Computed values

Calculations on Ir₂CaO₆ (P3̄1m) with r2SCAN with spin–orbit coupling yield a MAE density of 0.070 MJ/m³ and an E_MAE of 0.025 meV per magnetic atom.
Calculations on Ga-site vanadium in AlGaF₆ (R3̄) with r2SCAN with HSE06 band edges yield a no-phonon line energy for electron trapping by the defect in charge state +1 of 4.89 eV, a structural relaxation energy after a defect of charge +1 captures an electron of 1.48 eV, an avg. phonon energy (e⁻ capture at q = +1) of 83 meV, a HR factor S, lower limit (e⁻ capture, charge state +1) of 17.9, a classical CC-diagram barrier to nonradiative electron trapping by a defect of charge +1 of 1.96 eV and an emission peak energy for radiative electron capture in charge state +1 of 3.41 eV.
Calculations on the 197Au Mössbauer spectrum of Pd4PtAu (P4/mmm) with r²SCAN yield an electric quadrupole splitting at the gold nucleus of 0.15 mm/s, a principal EFG component Vzz at the Au site of 1.42 ×10²¹ V/m² and a quadrupole asymmetry parameter for gold of 0.00.
With r²SCAN, we obtain for CuRhF6 (R-3) (at 300 K) a frequency below which phonons contribute 50% of κL of 76 cm-1 and a frequency below which phonons contribute 90% of κL of 164 cm-1.
With HSE06 with spin–orbit coupling, we obtain for free holes in Na₂SrMgP₂O₈ (C2/c) (remark: The holes are so heavy that they may hop rather than move in bands, which the calculation assumes) a highest power factor normalised by the relaxation time at 300 K of 13 ×10¹⁰ W/(m K² s) and a highest power factor normalised by the relaxation time at 600 K of 18 ×10¹⁰ W/(m K² s).
Calculations on GaAl2Sb3 (Cc) with r2SCAN+rVV10 yield an rms vibrational amplitude of gallium along a single axis at T = 0 K of 0.045 angstrom, an rms vibrational amplitude of aluminum along a single axis at T = 0 K of 0.054 angstrom and an rms vibrational amplitude of antimony along a single axis at T = 0 K of 0.039 angstrom.
Calculations on IrZnCl₆ (C2) with r2SCAN+rVV10 yield an Ir-projected spin moment magnitude from a calculation with spin-orbit coupling of 0.14 μB and a spin contribution to the total magnetic moment with SOC of 0.27 μB per formula unit.
With r²SCAN, we obtain for the 197Au Mössbauer spectrum of CaPdAuGa2 (P4/nmm) an electric quadrupole splitting at the gold nucleus of -0.77 mm/s, a principal EFG component Vzz at the Au site of -7.30 ×10²¹ V/m² and a quadrupole asymmetry parameter for gold of 0.00.